Calculated properties

formula & space group & functional & result \\
\hline
orthorhombic vanadium tetrafluoride & Pmna, No. 53 & r2SCAN+U+rVV10 & conduction-band effective mass along a 18 m₀; electron effective mass along the c axis 25 m₀; electron effective mass along [010] 34 m₀ \\
monoclinic Pu$_{2}$BaRb$_{3}$O$_{9}$ & Cm, No. 8 & r2SCAN meta-GGA & electron effective mass along [010] 3.6 m₀; effective electron mass at 5° to the a* axis 21 m₀ \\
monoclinic Rh$_{2}$TeSCl$_{2}$ & Cm, No. 8 & r2SCAN+rVV10 & electron effective mass along a direction 10° from the reciprocal axis c* 0.35 m₀; electron effective mass along [010] 0.84 m₀; electron effective mass along a direction 10° from [100] 1.8 m₀ \\
tetragonal Nb$_{2}$CaCs$_{2}$O$_{7}$ & I4/mmm, No. 139 & r2SCAN meta-GGA & m$_{e}$* (∥ ab) 0.32 m₀ \\
monoclinic C$_{12}$H$_{8}$Br$_{2}$N$_{2}$O$_{2}$Os & Pc, No. 7 & r2SCAN+rVV10 & electron effective mass along [010] 2.1 m₀; effective mass m$_{n}$* for electrons 9° away from [10$\bar{1}$] 36 m₀ \\
monoclinic CeLa$_{2}$Rb$_{3}$O$_{6}$ & C2/m, No. 12 & r2SCAN+U & effective electron mass along c* 0.64 m₀; conduction-band effective mass along a 0.74 m₀; electron effective mass along [010] 0.74 m₀ \\
triclinic Hf$_{7}$SrO$_{15}$ & P1, No. 1 & r2SCAN meta-GGA & electron effective mass along a direction 14° from [100] 4.3 m₀; effective mass m$_{n}$* for electrons 14° away from [1$\bar{1}$$\bar{1}$] 7.2 m₀; effective mass m$_{n}$* for electrons 21° away from [01$\bar{1}$] 7.4 m₀ \\
Rb3RuOF5 & I4mm & r2SCAN meta-GGA & m$_{e}$* (∥ ab) 19 m₀ \\
monoclinic HgPbCa$_{2}$Cl$_{8}$ & P2/m, No. 10 & r2SCAN+rVV10 & effective mass m$_{n}$* for electrons 10° away from [10$\bar{1}$] 1.1 m₀; electron effective mass along [010] 2.5 m₀; effective mass m$_{n}$* for electrons 12° away from [101] 3.7 m₀ \\
monoclinic NiFe$_{2}$P$_{2}$O$_{8}$ & P2$_{1}$, No. 4 & r2SCAN+U & conduction-band effective mass along a 3.3 m₀ \\
tetragonal SnGeSe$_{4}$ & P$\bar{4}$2c, No. 112 & r2SCAN+rVV10 & m$_{e}$* (∥ ab) 0.20 m₀; electron effective mass along the c axis 0.19 m₀ \\
lithium yttrium manganese sulfide LiY2MnS5 & Cmc21, orthorhombic & r2SCAN meta-GGA & electron effective mass along the c axis 0.63 m₀; electron effective mass along [010] 0.73 m₀; conduction-band effective mass along a 0.98 m₀ \\
tetragonal CuRbF$_{5}$ & P4/mmm, No. 123 & r2SCAN meta-GGA & electron effective mass along the c axis 0.27 m₀ \\
rhombohedral FeGd$_{2}$LiO$_{6}$ & R$\bar{3}$, No. 148 & r2SCAN+U & m$_{e}$* (∥ ab) 5.1 m₀; electron effective mass along the c axis 3.3 m₀ \\
monoclinic C$_{12}$H$_{11}$NO$_{3}$S$_{2}$ & P2$_{1}$, No. 4 & r2SCAN+rVV10 & electron effective mass m* parallel to the reciprocal axis a* 37 m₀ \\
Al(OH)2Br·2H2O & C2/c & r2SCAN+rVV10 & effective mass m$_{n}$* for electrons 3° away from [10$\bar{1}$] 0.42 m₀; electron effective mass along a direction 23° from the reciprocal axis c* 0.45 m₀; electron effective mass along [010] 0.47 m₀ \\
Cs2CuF5 & P4/mmm & r2SCAN meta-GGA & electron effective mass along the c axis 1.0 m₀ \\
fergusonite thulium niobate & - & r2SCAN meta-GGA & electron effective mass in a direction tilted 11 degrees from the c axis 1.2 m₀; effective electron mass at 11° to the a* axis 2.0 m₀; electron effective mass along [010] 6.3 m₀ \\
La6TcO12 & R-3 & r2SCAN meta-GGA & m$_{e}$* (∥ ab) 17 m₀; electron effective mass along the c axis 9.6 m₀ \\
trigonal CdHgPbF$_{6}$ & P$\bar{3}$1c, No. 163 & r2SCAN meta-GGA & m$_{e}$* (∥ ab) 0.75 m₀; electron effective mass along the c axis 0.95 m₀ \\
hexagonal GdBaSi$_{4}$N$_{7}$ & P6$_{3}$mc, No. 186 & r2SCAN meta-GGA & m$_{e}$* (∥ ab) 0.46 m₀; electron effective mass along the c axis 0.69 m₀ \\
monoclinic magnesium manganite & P2$_{1}$, No. 4 & r2SCAN+U & electron effective mass along [010] 1.1 m₀; effective mass m$_{n}$* for electrons 25° away from [101] 1.2 m₀; effective mass m$_{n}$* for electrons 4° away from [10$\bar{1}$] 14 m₀ \\
orthorhombic Mg$_{3}$La$_{2}$SiP$_{6}$ & Pnma, No. 62 & r2SCAN meta-GGA & electron effective mass along [010] 0.27 m₀; electron effective mass along the c axis 1.0 m₀; conduction-band effective mass along a 2.8 m₀ \\
SrCa2IrO6 & P21/c & r2SCAN meta-GGA & electron effective mass along the c axis 4.2 m₀; electron effective mass along [010] 5.0 m₀ \\